At the r2SCAN level, YNi12 (I4/mmm) shows an electrons per atom (filled shells, Y 4d) of 2.3, a band centre from the Fermi level (filled shells, Y 4d) of -3.08 eV, an electrons per atom (filled shells, Ni 3d) of 8.8 and a band centre from the Fermi level (filled shells, Ni 3d) of -2.25 eV.